ZrTiS6 (Pm) (+3.6% shear strain between [010] and [001]) was studied in DD-RSH-CAM, where its theoretical E_g^dir equals 1.671 eV.

Mg3S4Te2Zn3 (P3m1) was studied in TASK, where its theoretical E_g^dir equals 1.571 eV.